Crystal  Case  Functional  Remark  Result
polar orthorhombic (space group No. 29) Hf0.5Zr0.5O2 co-substituted with La (3.12% of cation sites) and Y (3.12% of cation sites) plus compensating O-site vacancies (1.56% of O sites)  relaxed lattice parameters and positions (zero stress), one Hf15Zr15LaYO63 SQS, no configurational averaging  r2SCAN+rVV10  -  mean Born dynamical charge of La 4.24 e; mean Born dynamical charge of Hf 5.23 e; mean Born dynamical charge of Zr 5.30 e; mean Born dynamical charge of Y 4.01 e; mean Born dynamical charge of O -2.64 e
polar orthorhombic (Pca21) HfO2 with La on 6.25% of the cation sites and Ta on 6.25% of the cation sites  (001) film at 0% biaxial strain, one quasi-random Hf28La2Ta2O64 cell  r2SCAN+rVV10  -  mean Born dynamical charge of La 4.33 e; mean Born dynamical charge of Hf 5.23 e; mean Born dynamical charge of Ta 6.19 e; mean Born dynamical charge of O -2.61 e
La-doped, O-deficient tetragonal ZrO2 (P42/nmc) with La on 12.5% of cation sites and compensating vacancies on 3.12% of O sites  Zr28La4O62 SQS supercell, one configuration, matched to the polar phase's (111) plane at 0% biaxial strain, own lowest-energy orientation  r2SCAN+rVV10  the tetragonal cell is distorted, and is tetragonal only on average  mean Born dynamical charge of La 4.24 e; mean Born dynamical charge of Zr 5.39 e; mean Born dynamical charge of O -2.71 e
polar orthorhombic (Pca21) ZrO2 with La on 12.5% of the cation sites, Ge on 6.25% of the cation sites and compensating vacancies on 3.12% of the O sites  stress-free, one quasi-random Zr26La4Ge2O62 cell  r2SCAN+rVV10  the polar phase is strongly distorted; a more distorted form of the stress-free polar phase is lower  mean Born dynamical charge of La 4.29 e; mean Born dynamical charge of Zr 5.32 e; mean Born dynamical charge of Ge 3.86 e; mean Born dynamical charge of O -2.63 e
polar orthorhombic (Pca21) HfO2 with La on 6.25% of the cation sites and compensating vacancies on 1.56% of the O sites  (001) film, +1% epitaxial strain, one Hf30La2O63 SQS supercell  r2SCAN+rVV10  -  mean Born dynamical charge of La 4.28 e; mean Born dynamical charge of Hf 5.17 e; mean Born dynamical charge of O -2.60 e
ferroelectric HfO2 (space group Pca2_1) doped with lanthanum at 12.5% of the cation sites in clusters of neighboring atoms and compensated by vacancies at 3.12% of the oxygen sites  unstrained Hf28La4O62 supercell  r2SCAN+rVV10  the polar phase is strongly distorted  mean Born dynamical charge of La 4.27 e; mean Born dynamical charge of Hf 5.18 e; mean Born dynamical charge of O -2.62 e
La-doped, O-deficient tetragonal Hf0.5Zr0.5O2 (P42/nmc) with La on 6.25% of cation sites and compensating vacancies on 1.56% of O sites  Hf15Zr15La2O63 SQS supercell, one configuration, matched to the polar phase's (001) plane at -1% biaxial strain, own lowest-energy orientation  r2SCAN+rVV10  the tetragonal cell is distorted, and is tetragonal only on average  mean Born dynamical charge of La 4.28 e; mean Born dynamical charge of Hf 5.27 e; mean Born dynamical charge of Zr 5.37 e; mean Born dynamical charge of O -2.67 e
tetragonal (P42/nmc) HfO2 with La on 6.25% of the cation sites, Y on 6.25% of the cation sites and compensating vacancies on 3.12% of the O sites  stress-free, one quasi-random Hf28La2Y2O62 cell  r2SCAN+rVV10  the tetragonal cell is distorted, and is tetragonal only on average  mean Born dynamical charge of La 4.23 e; mean Born dynamical charge of Hf 5.20 e; mean Born dynamical charge of Y 3.96 e; mean Born dynamical charge of O -2.61 e
polar orthorhombic (Pca21) ZrO2 with La on 6.25% of the cation sites and compensating vacancies on 1.56% of the O sites  (111) film at 0% biaxial strain, one quasi-random Zr30La2O63 cell  r2SCAN+rVV10  -  mean Born dynamical charge of La 4.31 e; mean Born dynamical charge of Zr 5.35 e; mean Born dynamical charge of O -2.68 e
tetragonal (P42/nmc) ZrO2 with La on 6.25% of the cation sites and Mo on 3.12% of the cation sites  stress-free, one quasi-random Zr29La2MoO64 cell  r2SCAN+rVV10  -  mean Born dynamical charge of La 4.29 e; mean Born dynamical charge of Zr 5.45 e; mean Born dynamical charge of Mo 5.83 e; mean Born dynamical charge of O -2.70 e
polar orthorhombic (space group No. 29) Hf0.5Zr0.5O2 co-substituted with La (6.25% of cation sites) and Al (6.25% of cation sites) plus compensating O-site vacancies (3.12% of O sites)  relaxed lattice parameters and positions (zero stress), one Hf14Zr14La2Al2O62 SQS, no configurational averaging  r2SCAN+rVV10  the polar phase is strongly distorted  mean Born dynamical charge of La 4.22 e; mean Born dynamical charge of Hf 5.14 e; mean Born dynamical charge of Zr 5.27 e; mean Born dynamical charge of Al 3.35 e; mean Born dynamical charge of O -2.60 e
(La, Ta) co-doped monoclinic ZrO2 (P21/c) with 6.25% La and 6.25% Ta on the cation sites  Zr28La2Ta2O64 SQS supercell, one configuration, matched to the polar phase's (001) plane at -2% biaxial strain, own lowest-energy orientation  r2SCAN+rVV10  -  mean Born dynamical charge of La 4.38 e; mean Born dynamical charge of Zr 5.33 e; mean Born dynamical charge of Ta 6.36 e; mean Born dynamical charge of O -2.67 e
ZrO2 in the tetragonal P42/nmc structure with La replacing 3.12% of the cations and F replacing 1.56% of the anions  relaxed lattice parameters and positions (zero stress), one Zr31LaO63F SQS, no configurational averaging  r2SCAN+rVV10  -  mean Born dynamical charge of La 4.23 e; mean Born dynamical charge of Zr 5.43 e; mean Born dynamical charge of O -2.71 e; mean Born dynamical charge of F -1.63 e
monoclinic (P21/c) Hf0.5Zr0.5O2 where La and Sc occupy 3.12% and 3.12% of the cation sites and compensating vacancies occupy 1.56% of the O sites  relaxed lattice parameters and positions (zero stress), one Hf15Zr15LaScO63 SQS, no configurational averaging  r2SCAN+rVV10  -  mean Born dynamical charge of La 4.32 e; mean Born dynamical charge of Hf 5.17 e; mean Born dynamical charge of Zr 5.22 e; mean Born dynamical charge of Sc 4.00 e; mean Born dynamical charge of O -2.61 e
polar orthorhombic (space group No. 29) HfO2 co-substituted with La (12.5% of cation sites) and Ti (6.25% of cation sites) plus compensating O-site vacancies (3.12% of O sites)  relaxed lattice parameters and positions (zero stress), one Hf26La4Ti2O62 SQS, no configurational averaging  r2SCAN+rVV10  the polar phase is strongly distorted  mean Born dynamical charge of La 4.32 e; mean Born dynamical charge of Hf 5.20 e; mean Born dynamical charge of Ti 4.88 e; mean Born dynamical charge of O -2.62 e
polar orthorhombic (Pca21) ZrO2 with La on 6.25% of the cation sites, Gd on 6.25% of the cation sites and compensating vacancies on 3.12% of the O sites  stress-free, one quasi-random Zr28La2Gd2O62 cell  r2SCAN+rVV10  the polar phase is strongly distorted  mean Born dynamical charge of La 4.30 e; mean Born dynamical charge of Zr 5.32 e; mean Born dynamical charge of Gd 4.05 e; mean Born dynamical charge of O -2.67 e
monoclinic (P21/c) ZrO2 where La and Al occupy 3.12% and 3.12% of the cation sites and compensating vacancies occupy 1.56% of the O sites  relaxed lattice parameters and positions (zero stress), one Zr30LaAlO63 SQS, no configurational averaging  r2SCAN+rVV10  -  mean Born dynamical charge of La 4.36 e; mean Born dynamical charge of Zr 5.26 e; mean Born dynamical charge of Al 3.52 e; mean Born dynamical charge of O -2.63 e
tetragonal (P42/nmc) HfO2 with La on 3.12% of the cation sites and Nb on 3.12% of the cation sites  stress-free, one quasi-random Hf30LaNbO64 cell  r2SCAN+rVV10  the tetragonal cell is distorted, and is tetragonal only on average  mean Born dynamical charge of La 4.24 e; mean Born dynamical charge of Hf 5.24 e; mean Born dynamical charge of Nb 5.90 e; mean Born dynamical charge of O -2.61 e
Hf0.5Zr0.5O2 in the tetragonal P42/nmc structure with La replacing 6.25% of the cations and F replacing 3.12% of the anions  relaxed lattice parameters and positions (zero stress), one Hf15Zr15La2O62F2 SQS, no configurational averaging  r2SCAN+rVV10  -  mean Born dynamical charge of La 4.21 e; mean Born dynamical charge of Hf 5.28 e; mean Born dynamical charge of Zr 5.37 e; mean Born dynamical charge of O -2.66 e; mean Born dynamical charge of F -1.57 e
polar orthorhombic (Pca21) Hf0.5Zr0.5O2 with La on 3.12% of the cation sites and F on 1.56% of the anion sites  relaxed lattice parameters and positions (zero stress), one Zr16Hf15LaO63F SQS, no configurational averaging  r2SCAN+rVV10  -  mean Born dynamical charge of La 4.31 e; mean Born dynamical charge of Hf 5.24 e; mean Born dynamical charge of Zr 5.32 e; mean Born dynamical charge of O -2.64 e; mean Born dynamical charge of F -1.62 e
polar orthorhombic (Pca21) Hf0.5Zr0.5O2 with La on 6.25% of the cation sites, Ga on 6.25% of the cation sites and compensating vacancies on 3.12% of the O sites  stress-free, one quasi-random Hf14Zr14La2Ga2O62 cell  r2SCAN+rVV10  -  mean Born dynamical charge of La 4.25 e; mean Born dynamical charge of Hf 5.17 e; mean Born dynamical charge of Zr 5.29 e; mean Born dynamical charge of Ga 3.49 e; mean Born dynamical charge of O -2.61 e
lanthanum and tantalum co-doped tetragonal-phase HfO2 (P42/nmc), at 12.5% and 12.5% of cation sites, respectively  relaxed lattice parameters and positions (zero stress), one Hf24La4Ta4O64 SQS, no configurational averaging  r2SCAN+rVV10  the tetragonal cell is distorted, and is tetragonal only on average  mean Born dynamical charge of La 4.28 e; mean Born dynamical charge of Hf 5.28 e; mean Born dynamical charge of Ta 6.03 e; mean Born dynamical charge of O -2.62 e
polar orthorhombic (space group No. 29) Hf0.5Zr0.5O2 co-substituted with La (3.12% of cation sites) and Al (3.12% of cation sites) plus compensating O-site vacancies (1.56% of O sites)  relaxed lattice parameters and positions (zero stress), one Hf15Zr15LaAlO63 SQS, no configurational averaging  r2SCAN+rVV10  -  mean Born dynamical charge of La 4.24 e; mean Born dynamical charge of Hf 5.21 e; mean Born dynamical charge of Zr 5.31 e; mean Born dynamical charge of Al 3.38 e; mean Born dynamical charge of O -2.63 e